Simulation summary

[r²SCAN] TaNb4Ga3 in I4/mcm: distance between nearest gallium atoms = 2.55 Å, distance between nearest tantalum atoms = 2.55 Å, closest Ta–Ga contact distance = 2.71 Å, closest Nb–Ga contact distance = 2.73 Å
[r2SCAN+U] Rb3TlPu2O9 in P-3m1: closest Pu–O contact distance = 1.93 Å, closest Tl–O contact distance = 2.55 Å, closest Rb–O contact distance = 3.04 Å
[r²SCAN] SrPd4Ge in C2/m: closest Pd–Ge contact distance = 2.42 Å, closest Sr–Pd contact distance = 3.05 Å
[r²SCAN] KAc2NpO6(O2) in P2/m: distance between nearest oxygen atoms = 1.51 Å, closest Np–O contact distance = 2.03 Å, closest Ac–O contact distance = 2.49 Å, closest K–O contact distance = 2.83 Å
[r2SCAN+rVV10] Ba6N3HCl2 in P-3m1: closest Ba–N contact distance = 2.76 Å, closest Ba–H contact distance = 3.01 Å, closest Ba–Cl contact distance = 3.30 Å
[r2SCAN+rVV10] Ba3Ca2As4 in C2/m: distance between nearest arsenic atoms = 2.50 Å, closest Ca–As contact distance = 2.83 Å, closest Ba–As contact distance = 3.22 Å
[r2SCAN+U] Na2Fe3(PO4)3 in C2/c: closest P–O contact distance = 1.53 Å, closest Fe–O contact distance = 1.95 Å, closest Na–O contact distance = 2.32 Å
[r²SCAN] Sr2BiAlS5 in Cmc21: closest Al–S contact distance = 2.21 Å, closest Bi–S contact distance = 2.60 Å, closest Sr–S contact distance = 3.01 Å